DFT results

compound  symmetry  theory  result
Ba3RhAg  P2_1/m  DFT (r2SCAN)  product of resistivity and electron mean free path along the least favourable axis 66.3 ×10⁻¹⁶ Ω m²
Sc4TiAl5  P4/mmm  DFT (r2SCAN)  product of resistivity and electron mean free path along the least favourable axis 36.1 ×10⁻¹⁶ Ω m²
Sc5Hf  Amm2  DFT (r2SCAN)  product of resistivity and electron mean free path along the least favourable axis 30.5 ×10⁻¹⁶ Ω m²; spin polarisation of the current 4 %
SrAu4Al4  I4/m  DFT (r2SCAN)  product of resistivity and electron mean free path along the least favourable axis 33.5 ×10⁻¹⁶ Ω m²
Ir2MoGa  P4/mmm  DFT (r2SCAN)  product of resistivity and electron mean free path along the least favourable axis 12.0 ×10⁻¹⁶ Ω m²
Zr6InSb2  P-62m  DFT (r2SCAN)  product of resistivity and electron mean free path along the least favourable axis 76.5 ×10⁻¹⁶ Ω m²
Ba3Al4  Immm  DFT (r2SCAN)  product of resistivity and electron mean free path along the least favourable axis 127 ×10⁻¹⁶ Ω m²; spin polarisation of the current -17 %
Ni2Pt8Cu  C2/m  DFT (r2SCAN)  product of resistivity and electron mean free path along the least favourable axis 18.7 ×10⁻¹⁶ Ω m²; spin polarisation of the current 8 %
La7Sn3C2  Cmmm  DFT (r2SCAN)  product of resistivity and electron mean free path along the least favourable axis 41.5 ×10⁻¹⁶ Ω m²
BaTi4Se8  R-3m  r2SCAN+rVV10  product of resistivity and electron mean free path along the least favourable axis 712 ×10⁻¹⁶ Ω m²; spin polarisation of the current 89 %
La6PtAs2Se3  C2/m  r2SCAN+rVV10  product of resistivity and electron mean free path along the least favourable axis 67.5 ×10⁻¹⁶ Ω m²; spin polarisation of the current 11 %
HfTaC2  P4/mmm  DFT (r2SCAN)  product of resistivity and electron mean free path along the least favourable axis 10.5 ×10⁻¹⁶ Ω m²
Ba6IrCu  R-3  DFT (r2SCAN)  product of resistivity and electron mean free path along the least favourable axis 52.0 ×10⁻¹⁶ Ω m²; spin polarisation of the current 0.0 %
La6AsSe5  C2/m  r2SCAN+rVV10  product of resistivity and electron mean free path along the least favourable axis 16.5 ×10⁻¹⁶ Ω m²
Ba4PdGa3  Pmm2  DFT (r2SCAN)  product of resistivity and electron mean free path along the least favourable axis 48.3 ×10⁻¹⁶ Ω m²; spin polarisation of the current 0.0 %
Mg2Rh5Ge  Pbam  DFT (r2SCAN)  product of resistivity and electron mean free path along the least favourable axis 18.1 ×10⁻¹⁶ Ω m²
ruthenium(VI) oxide (RuO3)  P6_322  DFT (r2SCAN)  product of resistivity and electron mean free path along the least favourable axis 34.8 ×10⁻¹⁶ Ω m²
ScMgGaAl  Pmmm  DFT (r2SCAN)  product of resistivity and electron mean free path along the least favourable axis 16.4 ×10⁻¹⁶ Ω m²
PdRhTe  Pnma  DFT (r2SCAN)  product of resistivity and electron mean free path along the least favourable axis 19.9 ×10⁻¹⁶ Ω m²
La2Ni15Au2  R-3m  DFT (r2SCAN)  product of resistivity and electron mean free path along the least favourable axis 16.5 ×10⁻¹⁶ Ω m²; spin polarisation of the current 50 %
La4BiPS2  P2/m  r2SCAN+rVV10  product of resistivity and electron mean free path along the least favourable axis 29.8 ×10⁻¹⁶ Ω m²
Mg3Zn  Cmcm  DFT (r2SCAN)  product of resistivity and electron mean free path along the least favourable axis 13.9 ×10⁻¹⁶ Ω m²
PtAu4Zn5  P4/mmm  DFT (r2SCAN)  product of resistivity and electron mean free path along the least favourable axis 10.9 ×10⁻¹⁶ Ω m²
TiCrMn  Imma  DFT (r2SCAN)  product of resistivity and electron mean free path along the least favourable axis 16.3 ×10⁻¹⁶ Ω m²; spin polarisation of the current -3 %